Calculated properties

Q: What does LDA give for CH₃GeNO (Pnma) (at a pressure of 6 GPa)?
A: The conduction-band effective mass is 1.00 m_e.

Q: What does SevenNet-0+D3(BJ) (machine-learned potential) give for perovskite YScO₃ ([100] axis strained uniaxially by +0.5%)?
A: The cell volume per atom is 12.3 Å3/atom.

Task: estimate the BEEF-vdW result for ordered Mg₀.₂₅Hg₀.₇₅Te (P4̄3m).
Answer: E_form -0.24 eV/atom

Task: estimate the r²SCAN result for HgIn₂S₄ (I4̄).
Answer: E_form -0.60 eV/atom

Q: What does r²SCAN give for Au₃TaTe₄ (P4̄2m) ((001) biaxial strain, ε = -1%)?
A: The cell volume per atom is 28.5 Å3/atom.

Q: What does PBEsol give for Na2PuCl6 (C2/m)?
A: The average distance from the Na site to its 5 nearest neighbors is 2.814 angstrom.

Q: What does PET-OMAD-S (machine-learned potential) give for ZrVMo₂N₄ (P1̄)?
A: The θD from the mean sound velocity is 727.6 K.

Q: What does WC give for Mg2RuH6 (Fm-3m) (at 12 GPa)?
A: The conduction-band effective mass is 0.70 m_e.

Q: What does HSEsol give for Sc₂Se₃ (Fddd)?
A: The calculated smallest valence-to-conduction band gap at the same k-point is 1.418 eV.
When Sc2Se3 (Fddd) is measured, the band gap is 2.13 eV.

Q: What does PBEsol give for Ag₂HfSe₃ (C2/m) (at a pressure of 2 GPa)?
A: The cell volume per atom is 21.7 Å3/atom.

Q: What does rev-vdW-DF2 give for ZrSe₃ (P2₁/m) ((001) biaxial strain, ε = +2%)?
A: The onset energy of strong light absorption (abs. coeff. 10/μm) is 1.404 eV, the R at 589 nm is 35.72 %, the real refractive index (589 nm) is 3.715, the k at 589 nm is 0.941, the real refractive index (193 nm) is 1.101 and the k at 193 nm is 1.964.

Q: What does HSE06 give for Pb₂GeSe₄ (P2₁/m)?
A: The theoretical density is 6.625 g cm⁻³, the ⟨dNN⟩ is 2.517 angstrom, the a is 7.124 angstrom, the lattice parameter b is 6.933 angstrom, the unit cell dimension c is 8.546 angstrom and the angle β between the conventional lattice vectors a and c is 107.5 degrees.
In experiments on Pb2GeSe4 (α, monoclinic), the density is 6.74 g/cm³ (X-ray density).